1. Mg$_{6}$GaO$_{8}$ (space group Fm$\bar{3}$m, No. 225): r²SCAN-L density of states within about 0.4 eV of the Fermi level 0.554 states/eV per atom
2. Ti$_{2}$Pt$_{6}$Cu$_{3}$Ag (space group Cm, No. 8): HSE06 density of states within about 0.4 eV of the Fermi level 0.306 states/eV per atom, energy of mixing from TiPt3Ag2 and TiPt3Cu2 in the Cmmm structure 16.09 meV/atom
3. Ni3N (space group P6322), P substituting for N, 25% P: SOGGA density of states within about 0.4 eV of the Fermi level 0.673 states/eV per atom
4. Ti$_{4}$WRu$_{3}$ (space group P4/mmm, No. 123), Ta$_{\mathrm{Ti}}$ defect (8-fold site), 1 in every 16 substituted: HSE06 density of states within about 0.4 eV of the Fermi level 0.379 states/eV per atom
5. ordered Rb$_{4}$PtAs$_{0.5}$P$_{1.5}$ (space group Cm, No. 8): mTASK density of states within about 0.4 eV of the Fermi level 0.777 states/eV per atom
6. Ti$_{2}$Nb$_{4}$CN$_{5}$ (space group P1, No. 1), V$_{\mathrm{Nb}}$[0] defect (site 1 of 4), 36 atoms/cell: PBEsol density of states within about 0.4 eV of the Fermi level 0.382 states/eV per atom
7. Ag$_{7}$PdAl (space group Imm2, No. 44): LDA density of states within about 0.4 eV of the Fermi level 0.287 states/eV per atom
8. Au4AgIn (space group P2/m): r2SCAN density of states within about 0.4 eV of the Fermi level 0.279 states/eV per atom